Simulation summary

When tetragonal TaO₂Cl (P4/mmm) is calculated with DFT-PBE (remark: doubtful), the electron effective mass is 0.42 m0. When a sheet of Mo2SSe3 (+1% uniaxial strain along a shortest lattice vector) is calculated with hybrid DFT (HSE06), the calculated minimum direct band gap is 1.958 eV. We ran DFT-PBEsol on trigonal MoWSi₂C₄ (P3m1) (biaxially strained by +0.5% in the (0001) plane) and found that its cell length a is 3.107 Å, its length of lattice vector c is 10.98 Å, its mass per unit volume is 6.945 g/cc, its mean nearest-neighbour distance is 1.921 Å, its shortest W–X distance (X in the first shell) is 2.008 Å and its maximum distance from W to its first-shell neighbors is 2.098 Å. When monoclinic MoW₃Ta₂C₆ (Cm) is calculated with DFT-PBE, the DOS near E_F (about ±0.4 eV) is 0.425 states/eV per atom. We ran RPBE on trigonal MnTiSr₂Te₆ (P3̄m1) and found that its total magnetic moment per atom is 0.32 μB per atom. We ran rev-vdW-DF2 on AlBN2 (C2/m) and found that its formation enthalpy is -0.94 eV atom⁻¹. We ran PET-OMAD-S (machine-learned potential) on GaSc3O6 (R3) (-1% biaxial strain in the (0001) plane) and found that its cell volume per atom is 10.9 Å³ per atom. When tetragonal Ni₃Co₃Fe₂ (P4̄m2) is calculated with MACE-MPA-0 (machine-learned potential), the cell volume per atom is 11.3 Å³ per atom. When hexagonal WSSe (P6̄m2) (P6̄m2-ordered, unlike-pair fraction 35%) is calculated with DFT-PBEsol (remark: doubtful: it includes the strain energy of another functional's geometry), the total energy with respect to the P6̄m2 configuration with 30% unlike-atom pairs is -1.353 meV atom⁻¹. We ran DFT (LDA) on trigonal Ge₂Sc₂Te₅ (P3̄m1) and found that its electron effective mass is 0.48 m0. We ran r²SCAN+D3(BJ) on orthorhombic BiAuCl₄ (Cmmm) (remark: doubtful: it includes the strain energy of another functional's geometry) and found that its formation enthalpy is -0.76 eV atom⁻¹. When MgF2 (P42/mnm) at ambient pressure is measured, the density is 3.18 g/cm³ (Irtran-1). When MgF2 (rutile, P42/mnm) at ambient pressure is measured, a = 4.62, c = 3.05 Å. We ran DFT (r2SCAN) on sellaite (MgF₂) (under 5 GPa) and found that its cell length a is 4.537 Å, its length of lattice vector c is 3.000 Å, its mass per unit volume is 3.351 g/cc, its mean nearest-neighbour distance is 1.939 Å, its shortest Mg–X distance (X in the first shell) is 1.939 Å and its maximum distance from Mg to its first-shell neighbors is 1.965 Å. When monoclinic NbTa₃O₁₀ (Cm) (biaxially strained by +1.5% in the (100) plane) is calculated with DFT-PBEsol (remark: doubtful), the directionally averaged hole effective mass (harmonic mean) is 2.075 m0. We ran PBE+U on orthorhombic Cr₂HgO₅ (Cmcm) and found that its formation enthalpy is -1.50 eV atom⁻¹. We ran LAK on rhombohedral AlIn₆P₅As₂ (R3m) (+3% biaxial strain parallel to (0001), zero out-of-plane strain) and found that its electron effective mass is 0.09 m0. We ran LDA (VWN) on L21 InAu₂Tb and found that its total magnetic moment per atom is 1.47 μB per atom. When monoclinic TaZr₃Te₈ (P2/m) is calculated with rev-vdW-DF2, the calculated band gap is 0.00 eV. We ran SevenNet-0+D3(BJ) (machine-learned potential) on monoclinic GeSi₃O₈ (C2) (biaxially strained by -0.75% in the (001) plane) and found that its total energy per atom referenced to zero strain is 0.311 meV atom⁻¹ and its average of the two in-plane principal stresses (tension taken as positive) is -0.467 GPa. When hexagonal CuK₅Se₃ (P6̄2m) is calculated with hybrid DFT (HSE06), the calculated band gap is 1.64 eV. We ran PBE+U on orthorhombic Al₂CoNa₄O₆ (Pnnm) and found that its total magnetic moment per atom is 0.23 μB per atom. We ran AM05 on tetragonal Al₂LuYO₆ (I4̄2m) and found that its directionally averaged hole effective mass (harmonic mean) is 1.006 m0. We ran vdW-DF-cx on rhombohedral WZrLi₂O₆ (R3) (biaxially strained by -1% in the (0001) plane) and found that its directionally averaged hole effective mass (harmonic mean) is 2.101 m0. We ran DFT-PBE on hexagonal Pt₂Ge (P6₃/mmc) and found that its mass per unit volume is 16.07 g/cc, its mean nearest-neighbour distance is 2.590 Å, its cell length a is 4.226 Å, its length of lattice vector c is 6.183 Å and its mean distance between the Pt site and its first-shell neighbors is 2.867 Å. We ran DFT (r2SCAN) on orthorhombic Sn₄CuAg₁₁ (Fmm2) (biaxially strained by -3% in the (010) plane) (remark: doubtful) and found that its total energy per atom referenced to zero strain is 11.86 meV atom⁻¹.